r²SCAN predicts that a (110)-oriented surface of La6Mg23Sb in Fm-3m, no. 225 (top layer half a layer of Mg, then 2 La) has a work function of 3.34 eV. r²SCAN gives a (110)-oriented surface of Sc4Co7Ge6 in Im-3m, no. 229 (top layer half a layer of Co, then Sc2CoGe2) a work function of 3.95 eV. r²SCAN gives a (001)-oriented surface of Ag3Zn5 in Cmmm, no. 65 (top layer Ag2Zn2, then AgZn3) a work function of 4.62 eV. r²SCAN predicts that the (111) surface of PdBe5 in F-43m (ending in 3 Be over Pd) has a work function of 4.91 eV. r²SCAN gives the (101) surface of Bi2FeO6 in P42/mnm (ending in FeO over O) a work function of 6.63 eV. r²SCAN predicts that a (101)-oriented surface of Zr3Sb in I-4, no. 82 (top layer Sb, then Zr) has a work function of 3.72 eV. r²SCAN gives the (10-11) surface of Th7Ir3 in P63mc (ending in Th (out of 3 Th) over Th) a work function of 2.94 eV. r²SCAN gives a (111)-oriented surface of Heusler Pd2ZrAl (top layer Pd, then Al) a work function of 4.14 eV. r2SCAN+rVV10 predicts that a (10-11)-oriented surface of Y8SiTe4Se3 in R-3m, no. 166 (top layer Te (out of Te2Se2), then half a layer of Y and 2 Y) has a work function of 3.58 eV. r²SCAN predicts that a (101)-oriented surface of Sr3FeRhO7 in I4mm, no. 107 (top layer O, then RhO, O and Sr) has a work function of 4.82 eV. r²SCAN gives the (001) surface of EuCr2As2 in I4/mmm (ending in half a plane of Eu over As) a work function of 2.39 eV. r²SCAN predicts that the (100) surface of γ′-Fe4N in Pm-3m (ending in 2 Fe over Fe2N) has a work function of 4.15 eV.